| Compound | Symmetry | System | Theory | Result |
|---|---|---|---|---|
| Ga1 In2 Se2 Te1 | - | ultrathin sheet | r2SCAN | a 4.050 Å; b-axis length 21.05 Å; thickness excluding van der Waals radii 5.470 Å |
| calcium stannate | #148 | Pt-for-Sn substitution (Pt_Sn), on 1 of 8 sublattice sites | HSE06 | a 5.480 Å; cell length c 15.29 Å; doped-site bond distance d_avg, averaged over the 6 nearest neighbours 2.025 Å; relative change in volume per atom -0.673 % |
| Mo5 Nb1 Pt2 | #115 | Pd-for-Pt substitution (Pd_Pt), on 1 of 8 sublattice sites | r2SCAN | a 5.009 Å; cell length c 5.024 Å; doped-site bond distance d_avg, averaged over the 12 nearest neighbours 2.799 Å; relative change in volume per atom -0.084 % |
| indium sulfide | #167 | Pd-for-In substitution (Pd_In), on 1 of 12 sublattice sites | r2SCAN | a 6.566 Å; cell length c 17.63 Å; doped-site bond distance d_avg, averaged over the 6 nearest neighbours 2.485 Å; relative change in volume per atom -1.674 % |
| La8As3PS4 | R-3m | Te substituting for S (site 2 of 2), 1 in 8 | r2SCAN | a 8.601 Å; cell length c 20.97 Å; doped-site bond distance d_avg, averaged over the 6 nearest neighbours 3.164 Å; relative change in volume per atom 2.003 % |
| Hf3 Mg1 N1 | #63 | - | r2SCAN | a 3.266 Å; b-axis length 11.83 Å; cell length c 9.186 Å |
| La1 O6 Ru1 Sb1 | #149 | Fe-for-Ru substitution (Fe_Ru), on 1 of 6 sublattice sites | r2SCAN | a 5.264 Å; cell length c 5.188 Å; doped-site bond distance d_avg, averaged over the 6 nearest neighbours 2.034 Å; relative change in volume per atom -0.223 % |
| Al2 Ca1 Rh2 | #129 | - | r2SCAN | a 4.280 Å; cell length c 9.828 Å |
| 2H-MoS2 | P63/mmc | Co substituting for Mo, 1 in 8 | r2SCAN+rVV10 | a 3.179 Å; cell length c 12.38 Å; doped-site bond distance d_avg, averaged over the 6 nearest neighbours 2.353 Å; relative change in volume per atom -0.072 % |
| Ge6 S1 Se3 Te2 | #156 | - | r2SCAN | a 3.987 Å; cell length c 21.42 Å |
| TiW3 | Fm-3m | - | r2SCAN | a 6.320 Å |
| Al1 Fe1 Hf1 Pd1 | #119 | - | PBEsol | a 4.353 Å; cell length c 6.224 Å |